- TiSnS3Se in P3m1, No. 156, N_S defect (site 1 of 3), biaxial ε_∥ = +1.6% on (0001), doping level 1/12: SevenNet-0+D3(BJ) (machine-learned potential) ΔE_sub 2.29 eV
- sellaite (MgF2), S_F defect, site fraction 1/16: SevenNet-l3i5 (machine-learned potential) ΔE_sub 6.94 eV
- GeSe, Te_Se defect in a sheet, site fraction 1/18: DFT-LDA (remark: doubtful: it includes the strain energy of another functional's geometry) ΔE_sub 0.41 eV
- Si in P-1, No. 2, B_Si defect (site 2 of 4), site fraction 1/32: GGA-PBEsol (remark: doubtful: it includes the strain energy of another functional's geometry) ΔE_sub 1.02 eV
- SnGeSiN4 in Imma, Ga substituting for Ge, 1 in 4: DFT-LDA (remark: doubtful: it includes the strain energy of another functional's geometry) ΔE_sub 1.25 eV
- PbC2O4 in P-1, No. 2, N_C defect (site 1 of 2), site fraction 1/8: rev-vdW-DF2 ΔE_sub 2.95 eV
- ordered In0.25Ga0.5Al0.25P in P-4m2, No. 115, O_P defect (next to 2 Al and 2 Ga), site fraction 1/16: MACE-MPA-0 (machine-learned potential) ΔE_sub -1.76 eV
- TiSi2C3 in P3m1, Hf substituting for Ti (site 1 of 2), 1 in 8: GGA-PBEsol ΔE_sub 0.46 eV